Computed values

compound, space group, method, result
Sc4Ir, P-1, r2SCAN+rVV10, electronic DOS in a window of about ±0.4 eV centered on the Fermi energy 1.006 states/eV per atom
Ni10PtFe, "C2/m, No. 12", HSE, electronic DOS in a window of about ±0.4 eV centered on the Fermi energy 0.213 states/eV per atom; spin polarization around the Fermi energy -1.50 %; highest spin magnetic moment among all atomic sites 3.474 Bohr magnetons